First-principles data

Compound; Method; Shortest O-Ru distance (adsorbate O, surface Ru) [Å]; Shortest C-Ru distance (adsorbate C, surface Ru) [Å]; Shortest Si-Ru distance (adsorbate Si, surface Ru) [Å]; Longest C–C bond in the adsorbed species [Å]; Longest C-O bond length in the adsorbate [Å]; d(O–Si) in the adsorbate [Å]
SiHOC(CH₃)(CHC(CH₃)(O)) adsorbate on Ru(0001); rev-vdW-DF2; 2.05; 2.21; 2.36; 1.52; 1.47; 1.77